Calculated properties

With r²SCAN, we obtain for VMnCdO5 (Pbam) an energy of formation of -2.11 eV/atom.
Calculations on TiVO3 (R3c) with r2SCAN+U with independent particles and r2SCAN+U's gap yield a spread of the onset of absorption between polarisations of 0.00 eV, an electronic permittivity by independent particles of 10.74, an absorption coefficient at 589 nm of 47.88 per μm and a limiting solar efficiency of a film 30 nm thick of 14.0 %.
With r²SCAN, we obtain for Sc5S4Cl2 (P-3m1) a density of 3.30 g/cm³, an energy above competing phases of 17 meV/atom, a cohesive energy of 5.29 eV/atom and a states at Fermi level of 0.56 per eV per atom.
Calculations on a (001)-oriented surface of SnCo2Zr2Te (P-4m2) (no spin) with r2SCAN+rVV10 (remark: may be polar) yield a surface energy of 2.21 J/m2.
With rev-vdW-DF2, we obtain for Bi5Sb3C6H12Te10Cl4 (P1) a theoretical band gap of 0.61 eV.
With Boltzmann equation in r2SCAN+rVV10, we obtain for AlBe2CuTe4 (I-4) (temperature: 300) a mean lattice thermal conductivity in r2SCAN with dispersion forces at 300 K of 19.4 W/(m K), a lattice thermal conductivity in its worst direction at 300 K by the Boltzmann equation in r2SCAN of 18.05 W/(m K), a ratio of the best direction's lattice thermal conductivity to the worst's at 300 K by the Boltzmann equation in r2SCAN of 1.11, a mean width of the phonons, as a share of their frequency, at 300 K by the Boltzmann equation in r2SCAN of 0.74 % and a share of the lattice thermal conductivity that is tunnelling between modes at 300 K by the Boltzmann equation in r2SCAN of 0.27 %.
With r²SCAN, we obtain for SnW2O8 (P2/c) a theoretical least direct gap of 3.39 eV.
Calculations on ordered Ba0.8Sr0.2SnO3 (P4/mmm) with r2SCAN+rVV10 with independent particles and HSE06's gap, at 589 nm yield a birefringence at 589 nm, if that lies below the direct gap of 0.000 and a refractive index at 589 nm, if that lies below the direct gap of 2.03.
With r2SCAN+rVV10, we obtain for the (100) surface of SnSb2 (P4/mmm) a surface energy of 0.47 J/m2.
Calculations on AsS2 (P21) with Boltzmann equation in r2SCAN+rVV10 yield a share of the lattice thermal conductivity that is tunnelling between modes at 300 K by the Boltzmann equation in r2SCAN of 5.83 %, a ratio of the best direction's lattice thermal conductivity to the worst's at 300 K by the Boltzmann equation in r2SCAN of 1.96, a lattice thermal conductivity in its worst direction at 300 K by the Boltzmann equation in r2SCAN of 1.21 W/(m K), a mean width of the phonons, as a share of their frequency, at 300 K by the Boltzmann equation in r2SCAN of 1.60 % and a mean lattice thermal conductivity in r2SCAN with dispersion forces at 300 K of 1.7 W/(m K).
Calculations on Sc2SiS (I41/amd) with r²SCAN yield a net moment of 0.00 μB/atom.
Calculations on Mo3Se4 (R-3) with r2SCAN+rVV10 yield a density of 6.70 g/cm³, a cohesive energy of 4.71 eV/atom and a states at Fermi level of 0.648 per eV per atom. Experimentally, it has a density of 6.8 g/cm³ (X-ray density from lattice parameters).